At the RPA@r2SCAN level, Na2LiO3 (Cm) (remark: doubtful: the cell and its end members may not have kept one structure) shows an energy of mixing from LiO and NaO in the C2/m structure of 33.19 meV/atom.